Sc2ZrN3 [Immm] | r2SCAN+rVV10 | smallest eigenvalue of the plasma frequency tensor 5.51 eV | ωp,mid/ωp,max (principal values) 1 | total solar absorptance of a smooth, flat surface 40 % | visible light transmission (VLT) at 10 nm film thickness 94 % | localized surface plasmon resonance quality factor −ε1/ε2 at 633 nm 1.32 | reflectivity at 633 nm 53 %
TlPb3Cu2GaSiO8 [P-1], temperature: 300 | HSE06 | κL,c (300 K, BTE, HSE06) 0.35 W m⁻¹ K⁻¹
BeOs₃Sc₃Ge₂ [P6̄2m], (101̄0) facet | r²SCAN | γ_surf 2.0 J/m2
AlGaSi₂As₂ [Pmn2₁], (162) facet | r2SCAN+rVV10 (remark: may be polar) | γ_surf 1.2 J/m2